Simulation summary

We ran transition-state theory on rev-vdW-DF2//r²SCAN+rVV10 (no better than guessing on published processes) on the initial uptake of tricarbonyl(2,3-dimethylbutadiene)ruthenium after the inhibitor bis(dimethylamino)dimethylsilane (100 Pa; a full layer wherever it stays) on adsorbate-free TiN(100) versus a-Si$_{3}$N$_{4}$ with coverages of 4.3 NH$_{2}$ nm⁻² and 4.3 NH nm⁻² (precursor at 10 Pa) (remark: this method missed its lab check on sticking probabilities; first steps on ideal surfaces, not a film's selectivity; one patch of a glass that a learned potential made; the limits are for a further step that takes 1 s or no time; the slab has a lower form; this approach missed its lab check on selectivity; uptake on TiN(100) is rough) and found that its lower limit of log10 of the uptake rate on TiN(100) over that on Si$_{3}$N$_{4}$ at 150 °C is 15.7, its lower limit of log10 of the uptake rate on TiN(100) over that on Si$_{3}$N$_{4}$ at 250 °C is 12.1, its lower limit of log10 of the uptake rate on TiN(100) over that on Si$_{3}$N$_{4}$ at 350 °C is 9.7, its upper bound of the log10 uptake-rate ratio of TiN(100) to Si$_{3}$N$_{4}$ at 150 °C is 17.1, its upper bound of the log10 uptake-rate ratio of TiN(100) to Si$_{3}$N$_{4}$ at 250 °C is 13.4 and its upper bound of the log10 uptake-rate ratio of TiN(100) to Si$_{3}$N$_{4}$ at 350 °C is 10.9.